{"compound": "Mg4IrPtAl2", "space_group": "P-6m2", "system": "(11-20) surface, 10.8 Å film", "method": "rev-vdW-DF2", "density of states within about 0.2 eV of the Fermi energy [states/eV per atom]": 0.524}
{"compound": "Ga₂Mg₅Ca", "space_group": "Immm, No. 71", "system": "Cd replacing Ga, sublattice concentration 1/6", "method": "WC", "density of states within about 0.4 eV of the Fermi energy [states/eV per atom]": 0.351}
{"compound": "RhRu₃La₂Si₂P₂", "space_group": "C2, No. 5", "method": "r2SCAN", "density of states within about 0.4 eV of the Fermi energy [states/eV per atom]": 0.396, "ΔH_mix relative to LaRu₂SiP (I4mm) and LaRh₂SiP (I4mm) [meV/atom]": -5.376}
{"compound": "Y7Pt2Se2", "space_group": "Imm2", "system": "(010) surface, 22.6 Å film", "method": "HSE12", "remark": "doubtful: it includes the strain energy of another functional's geometry", "specific surface energy [J/m^2]": 1.50}
{"compound": "TiZrHfS₆", "system": "atomically thin sheet", "method": "LDA+SOC", "ionisation energy [eV]": 6.36}
{"compound": "CrWNb₂C₂", "space_group": "P4mm, No. 99", "system": "neutral W vacancy defect, supercell of 24 atoms", "method": "MGGAC", "density of states within about 0.4 eV of the Fermi energy [states/eV per atom]": 0.449}
{"compound": "Ga₄Zn₃PtSr₂", "space_group": "P4̄m2, No. 115", "system": "neutral Pt antisite on the Zn site (5-fold site), 30-atom supercell, referenced to the pure elements", "method": "r2SCAN+SOC", "remark": "doubtful: it includes the strain energy of another functional's geometry", "formation energy E_f [eV]": -1.47}
{"compound": "K4HClBr2", "space_group": "P2/m", "system": "neutral Cu interstitial, 32-atom cell", "method": "r2SCAN+D3(BJ)", "theoretical largest gap near EF [eV]": 1.487, "theoretical electronic gap between occupied and empty levels [eV]": 1.487}
{"compound": "Ge4SeTe3", "space_group": "Cm", "system": "As substituting for Te (site 2 of 2), 1 in 9", "method": "LDA", "theoretical largest gap near EF [eV]": 0.204, "theoretical electronic gap between occupied and empty levels [eV]": 0.000}
{"compound": "GaMnLa₃S₇", "space_group": "P6₃, No. 173", "system": "neutral H interstitial defect, supercell of 24 atoms", "method": "LDA", "remark": "not the ground state", "theoretical largest gap near EF [eV]": 0.547, "theoretical electronic gap between occupied and empty levels [eV]": 0.000}
{"compound": "indium niobate", "space_group": "P2/c, No. 13", "system": "Ge replacing In, sublattice concentration 1/4", "method": "HSE06", "theoretical largest gap near EF [eV]": 3.816, "theoretical electronic gap between occupied and empty levels [eV]": 0.000}
{"compound": "Al₃CuCo", "space_group": "R3m, No. 160", "system": "(112̄0) slab, 5.5-Å-thick slab", "method": "HSE06", "theoretical electronic band gap [eV]": 0.00}
{"compound": "Al₂Ga₂Mg", "space_group": "I4/mmm, No. 139", "method": "r2SCAN+SOC", "ΔHf [eV/atom]": -0.04}
{"compound": "A15 SnTa₃", "method": "HSE06", "remark": "doubtful: it includes the strain energy of another functional's geometry", "ΔHf [eV/atom]": -0.13}
{"compound": "diyttrium carbide", "space_group": "Fd3̄m, No. 227", "system": "(001) slab, 7.7-Å-thick slab", "method": "PBEsol", "specific surface energy [J/m^2]": 0.96}
{"compound": "PdTe2", "space_group": "P-3m1", "system": "Al substituting for Pd, 1 in 9", "method": "PBEsol+DMFT", "largest long-lived d-shell local moment in the paramagnetic state [Bohr magnetons]": 0.029, "maximum equal-time d-shell moment [Bohr magnetons]": 0.815}